{"compound": "initially bare Cu(100), after adsorbing 3.9 N per nm²", "system": "reaction NH3(g) → N(surface) + 3/2 H2(g), 1.01 nm² cell", "method": "r2SCAN+rVV10", "remark": "this method missed its lab check", "mean reaction energy between zero coverage and this coverage [eV]": 1.05}